compound	symmetry	system	theory	remark	result	measured
Mg2CdSe3	Cmc2_1, orthorhombic	-	r2SCAN+rVV10	-	shear modulus 16 GPa; Young's modulus 43 GPa	-
MgMoN2	P6_3/mmc, hexagonal	temperature: 300	HSE06 hybrid DFT	-	lattice thermal conductivity along c at 300 K by the Boltzmann equation in HSE06 31.83 W/(m K)	-
Na2LiMn(CO3)(PO4)	P1, triclinic	-	r2SCAN+U	-	largest longitudinal piezoelectric strain coefficient 8.1 pC/N; largest longitudinal piezoelectric stress coefficient 0.40 C/m²; largest transverse coefficient e31,f of a clamped film 0.39 C/m²; hydrostatic piezoelectric coefficient 4.5 pC/N	-
Pb8Ti8O23	Pmm2	-	r2SCAN with the gap of HSE06, with independent particles	-	highest principal long-wave refractive index 2.55; energy of the single oscillator that stands for its dispersion 4.4 eV	-
MoSn2	I4/mmm	-	r2SCAN meta-GGA	-	root-mean-square Fermi velocity 3.53 10⁵ m/s; plasma frequency along a 1.14 eV; plasma frequency along b 1.14 eV; plasma frequency along c 1.44 eV	-
MgCd2S3	Cmc2_1, orthorhombic	-	derived from AMSET without the carriers' screening of phonons (r2SCAN's bands fitted to HSE06's, with spin-orbit coupling), and from the phonons' Boltzmann equation (r2SCAN+rVV10)	-	peak figure of merit with electrons at 600 K for the lattice scaled from 300 K 0.064	-
Sc4SbS3	P6_3/mmc, hexagonal	-	r2SCAN+rVV10	-	magnetic moment 0.0 μB/atom	-
RuRhGa2	Fm-3m, cubic	-	r2SCAN meta-GGA	-	density 10.61 g/cm³; energy above competing phases -10 meV/atom; cohesive energy 4.93 eV/atom; states at Fermi level 0.25 per eV per atom	-
ScCoAl	Amm2, orthorhombic	-	r2SCAN meta-GGA	-	volume 16 Å³/atom	-
Li5Sr3Ag2	P4/mbm	-	r2SCAN meta-GGA	-	shear modulus 10 GPa; Young's modulus 25 GPa	-
LaGeBi	Cmcm, orthorhombic	(131) slab	r2SCAN+rVV10	-	work function 3.7 eV	-
ZrRuSi	P-62m, hexagonal	-	r2SCAN meta-GGA	-	formation energy -1.0 eV/atom	-
ordered BeGe0.5Si0.5As2	I-4, tetragonal	-	AMSET without the carriers' screening of phonons (r2SCAN's bands fitted to HSE06's, with spin-orbit coupling)	-	share of polar phonons in the pure crystal's scattering of holes at 600 K 82 %; ratio of the best axis's peak power factor with holes at 600 K by AMSET to the worst axis's at that doping 1.0; peak power factor with holes at 600 K by AMSET along the best axis 45.9 μW/(cm K²); conductivity with 10¹⁹ holes per cm³ at 600 K by AMSET 172 S/cm; mobility with 10¹⁹ holes per cm³ at 600 K by AMSET 107 cm²/(V s)	-
CF-type monocalcium aluminate	-	-	HSE06 hybrid DFT	-	lattice thermal conductivity along a at 300 K by the Boltzmann equation in HSE06 10.07 W/(m K); lattice thermal conductivity along b at 300 K by the Boltzmann equation in HSE06 21.48 W/(m K); lattice thermal conductivity along c at 300 K by the Boltzmann equation in HSE06 9.26 W/(m K); free path beyond which half of the heat is carried at 300 K by the Boltzmann equation in HSE06 20.2 nm; mean lattice thermal conductivity with one isotope of each element at 300 K by the Boltzmann equation in HSE06 13.75 W/(m K); share of the heat-carrying phonons' scattering that is by four-phonon collisions at 300 K by the Boltzmann equation in HSE06 3.4 %	-
Cu3AsSe2S2	Pmn2_1, orthorhombic	temperature: 300	Boltzmann equation in r2SCAN	without scattering by electrons	mean lattice thermal conductivity at 300 K by the Boltzmann equation in r2SCAN 3.82 W/(m K); lattice thermal conductivity in its worst direction at 300 K by the Boltzmann equation in r2SCAN 3.43 W/(m K); ratio of the best direction's lattice thermal conductivity to the worst's at 300 K by the Boltzmann equation in r2SCAN 1.22	-
copper metavanadate (CuV2O6)	P-1, triclinic	-	r2SCAN+U with the gap of HSE06, with independent particles	-	film's extinction coefficient k at 193 nm 1.21; film's refractive index n at 193 nm 2.42	-
Cd3Te2Se	Cc, monoclinic	-	r2SCAN meta-GGA	-	shear modulus 14 GPa; Young's modulus 39 GPa	-
huntite-type neodymium ferroborate	-	-	Boltzmann equation in r2SCAN+U	without scattering by spins	ratio of the best direction's lattice thermal conductivity to the worst's at 300 K by the Boltzmann equation in r2SCAN+U 1.16; lattice thermal conductivity in its worst direction at 300 K by the Boltzmann equation in r2SCAN+U 3.53 W/(m K); mean lattice thermal conductivity in r2SCAN+U at 300 K 3.73 W/(m K)	-
monoclinic dinitrogen tetroxide	-	-	HSE06 hybrid DFT	-	calculated least direct gap 4.25 eV	-
Y3ScO6	R-3	-	r2SCAN+rVV10	-	magnetic moment 0.0 μB/atom	-
Ge5Te6	R-3m	-	r2SCAN+rVV10	-	bulk modulus 40 GPa	-
ZnSnSb2	I-42d	-	r2SCAN meta-GGA	-	formation energy -0.1 eV/atom	-
NiAs-type titanium monoantimonide	-	-	r2SCAN, from the Fermi surface	-	mean plasma frequency 2.86 eV	-
lanthanum oxysulfate (La2O2(SO4))	C2/c, monoclinic	-	r2SCAN meta-GGA	-	volume 14 Å³/atom	-
aluminum sulfide (Al2S3)	R-3c, rhombohedral	-	HSE06 hybrid DFT	-	calculated least direct gap 3.72 eV; density 2.91 g/cm³; energy above competing phases 37 meV/atom	density = 2.36 g/cm³ (γ); Al2S3 (α, P61): band gap = 4.1 eV (300 K)
Cu12Al3Si	P4/mmm, tetragonal	(101) slab	r2SCAN meta-GGA	-	surface energy 1.4 J/m2	-
Sr5Sn2P6	Pbam, orthorhombic	-	perturbation theory (r2SCAN)	-	electronic permittivity, as AMSET was given it 8.6	-
CuGa2AsTe2	Cmc2_1, orthorhombic	-	r2SCAN+rVV10	-	density 5.74 g/cm³; energy above competing phases 101 meV/atom; cohesive energy 3.30 eV/atom	-
Sc2FeSi2	C2/m, monoclinic	-	r2SCAN meta-GGA	-	density 4.07 g/cm³; energy above competing phases -6 meV/atom; states at Fermi level 0.39 per eV per atom	-
Pd13Te3	Fd-3m, cubic	-	r2SCAN meta-GGA	-	phonon-limited resistivity at 300 K along the best direction in r2SCAN 47.20 μΩ cm	-
vanadium diselenide (VSe2)	P-6m2, hexagonal	-	r2SCAN+rVV10	-	volume 21 Å³/atom	-
Li5InS4	P2_1/m, monoclinic	-	r2SCANh	-	calculated least direct gap 3.67 eV; density 2.59 g/cm³; energy above competing phases 44 meV/atom	-